## reaction Mo(C6H6)* → Mo(cyclo[CCHCHCHCHCH])* + H* on Mo/Si-terminated tetragonal MoSi2(110)
harmonic transition-state theory on rev-vdW-DF2 results
remark: this method missed its lab check on barriers
200 °C forward rate constant, log10(k/s⁻¹): 2.9
300 °C forward rate constant, log10(k/s⁻¹): 4.5
400 °C forward rate constant, log10(k/s⁻¹): 5.7
log10 of the reverse rate constant in s⁻¹ at 300 °C, per site at unit coverages: 8.0